| compound | symmetry | functional | remark | mixing enthalpy with respect to Fd3̄m Y₂Hf₂O₇ and Fd3̄m Y₂Zr₂O₇ [meV atom⁻¹] |
|---|---|---|---|---|
| Y₄Hf₃ZrO₁₄ | R3̄m, No. 166 | DFT-LDA | doubtful: it includes the strain energy of another functional's geometry | 0.202 |